Computed values

formula	space group	case	theory	result
monoclinic ZrO2	P21/c	C on O's site next to Si on Zr's site, charge +3, at a 3-fold site of O, C1 symmetry	HSE06 at r2SCAN's lattice	mean distance from C to 2 O neighbours (for the defect's C) 1.348 Å; mean distance from Si to 2 O neighbours (for the defect's Si) 1.725 Å
o-HfO2	Pca21	scandium–carbon defect pair (Sc_Hf–C_O), q = +3, 3-coordinate O site, point group C1	DFT (r2SCAN)	mean distance from C to 2 O neighbours (for the defect's C) 1.316 Å; net spin moment 0 μB